DFT results

Q: What does r²SCAN with HSE06 band edges give for Li vacancy in Li3NbO4 (I-43m)?
A: The E(0/−1) - E_VBM is 1.17 eV and the E_CBM - E(0/−1) is 4.34 eV.

Task: estimate the DD-RSH-CAM result for P vacancy in β-RuP4 (P-1) (site 2i at 0.27 0.43 0.45) (remark: further charges may be stable).
Answer: E(−2/−3) - E_VBM 1.63 eV and E_CBM - E(−2/−3) 0.14 eV

Task: estimate the r²SCAN with HSE06 band edges result for an Al substitutional on Mg (Al_Mg) in MgSe₃Zn₂ (No. 9).
Answer: E(+1/0) - E_VBM 2.75 eV and E_CBM - E(+1/0) 0.03 eV

Q: What does HSE06 give for a F substitutional on Te (F_Te) in ordered Cd₀.₂₅Zn₀.₇₅Te (No. 215)?
A: The E(+1/−1) - E_VBM is 1.30 eV and the E_CBM - E(+1/−1) is 0.74 eV.

Task: estimate the HSE06 result for a N substitutional on O (N_O) in double perovskite barium magnesium tungstate.
Answer: E(+3/+2) - E_VBM 0.29 eV, E_CBM - E(+3/+2) 4.03 eV, E(+2/+1) - E_VBM 1.40 eV, E_CBM - E(+2/+1) 2.92 eV, E(+1/0) - E_VBM 1.47 eV and E_CBM - E(+1/0) 2.84 eV

Task: estimate the r²SCAN with HSE06 band edges result for H at an interstitial site (Hᵢ) in barium copper sulfur fluoride (BaCuSF) (No. 129) (remark: further charges may be stable).
Answer: E(+1/−1) - E_VBM 1.43 eV and E_CBM - E(+1/−1) 1.33 eV

Q: What does DD-RSH-CAM give for a Cu substitutional on Ba (Cu_Ba) in rhombohedral barium titanate?
A: The E(+1/0) - E_VBM is 0.96 eV, the E_CBM - E(+1/0) is 4.26 eV, the E(0/−1) - E_VBM is 3.87 eV and the E_CBM - E(0/−1) is 1.35 eV.

Task: estimate the r²SCAN with HSE06 band edges result for a C substitutional on O (C_O) in high-temperature La₂O₆W (site 4b, x/a = 0.24, y/b = 0.8, z/c = 0.23).
Answer: E(+1/0) - E_VBM 2.97 eV, E_CBM - E(+1/0) 1.37 eV, E(0/−2) - E_VBM 3.06 eV and E_CBM - E(0/−2) 1.28 eV

Task: estimate the r²SCAN+rVV10 with HSE06 band edges result for a Sb substitutional on Sn (Sb_Sn) in As₆Ca₅Sn₂ (No. 55).
Answer: E(+1/0) - E_VBM 0.50 eV, E_CBM - E(+1/0) 0.30 eV, E(0/−1) - E_VBM 0.73 eV and E_CBM - E(0/−1) 0.07 eV

Task: estimate the r²SCAN+rVV10 with HSE06 band edges result for N on Te's site in AgInTeSe (Cc).
Answer: E(0/−1) - E_VBM 0.04 eV and E_CBM - E(0/−1) 0.88 eV

Q: What does r²SCAN+rVV10 with HSE06 band edges give for a Dy substitutional on Sr (Dy_Sr) in In₂P₄Sr₃ (No. 58) (on the 2a site, fractional coordinates 0, 0, 0) (remark: 4f levels left out)?
A: The E(+1/0) - E_VBM is 1.32 eV and the E_CBM - E(+1/0) is 0.01 eV.

Q: What does r²SCAN with HSE06 band edges give for K on Ba's site in Ba2CaC6O6N6 (R-3) (remark: further charges may be stable)?
A: The E(0/−1) - E_VBM is 1.42 eV and the E_CBM - E(0/−1) is 4.61 eV.